Within LAK, O6 Pb1 Ru1 Te1 (space group P312, trigonal) (ε$_{biax}$ = +1% in the (0001) plane) is found to have a largest spin moment on one atom of 1.496 μB.